## Si0.5Ge0.5(100)-(2×1), with one H on each dimer atom, then modified (added O: 6.5 per nm²), recoil ejection of SiO from the surface, kick along the outward normal to the group SiO as a whole with ligands that it shared with its neighbours, which has 1 Si-Ge, 2 Si-O and 1 O-Si bonds to the surface and whose Si lies 2.45 Å below the highest atom, 1.22 nm² cell at 0 K
r2SCAN molecular dynamics results
remark: not checked against measurements
estimated outward kinetic energy of the ejected SiO after a recoil of 17.73 eV: 1.04 eV